DFT results

Calculations on the (11-20) surface of CdInPSe (R3m) (6.3 Å film) with HSE06 yield a calculated band gap of 1.96 eV. Calculations on triclinic ZrTiSe6 (P-1, triclinic) with HSE06+D3 yield a calculated band gap of 0.94 eV. With HISS, we obtain for Sc4InSeS2 (P2/m) a calculated band gap of 0.00 eV. Calculations on a (11-20) film of ScTlGeCl6 (about 10 Å thick (on the ordered crystal's own axes), with I for the outermost Cl) with N12-SX yield a calculated band gap of 3.97 eV. Calculations on a tetragonal Cu2ZnBr4(1 0 1) slab (I-42m, tetragonal) (film thickness 10.0 Å) with EV93 yield a calculated band gap of 1.90 eV. With HISS, we obtain for tetragonal RuPt2 (I4/mmm, tetragonal) a calculated band gap of 0.00 eV. Calculations on W4S6TeSe (Pm) with LDA yield a calculated band gap of 0.63 eV. With PBEsol, we obtain for a rhombohedral CaPdCuGa(11-20) slab (R3m, rhombohedral) (film thickness 4.3 Å) a calculated band gap of 0.00 eV. With HISS, we obtain for Tl2HgSiTe4 (I-42m) a calculated band gap of 0.82 eV. Calculations on a tetragonal LaPdSb2(1 0 0) slab (P4/nmm, tetragonal) (film thickness 8.9 Å) with HSEsol yield a calculated band gap of 0.00 eV. When Al0.2Ga0.8As (alloy, F-43m) is measured, the band gap is 1.7 eV (film, host layers of quantum well solar cell). With optB88-vdW, we obtain for the (100) surface of Ga4AlAs5 (Imm2) (6.0 Å film) a calculated band gap of 0.41 eV. Calculations on an orthorhombic ZrPtPd2(0 0 1) slab (Cmcm, orthorhombic) (film thickness 4.6 Å) with HSE06 yield a calculated band gap of 0.00 eV. With HSE06, we obtain for monoclinic Ba2Y2LiCuSe6 (Pm, monoclinic) a calculated band gap of 1.90 eV. Calculations on an orthorhombic Ag2SbTe2Se(1 1 0) slab (Cmc21, orthorhombic) (film thickness 12.4 Å) with LDA yield a calculated band gap of 0.00 eV. With HSE06, we obtain for a monoclinic SrInClBr2(0 1 0) slab (P21/m, monoclinic) (film thickness 11.8 Å) a calculated band gap of 4.17 eV. Calculations on Hf2ZrV2Se10 (C2/m) with rVV10 yield a calculated band gap of 0.00 eV.